Computed values

## the gas-phase protolysis Hf(OH)3Cl + H2O → Hf(OH)4 + HCl
ωB97X-D3(BJ) results
activation entropy at 298 K and 1 bar relative to the separated reactants on the singlet surface: -141.0 J/(mol K)
ZPE correction to the singlet barrier height measured from the isolated reactants: -5.4 kJ mol⁻¹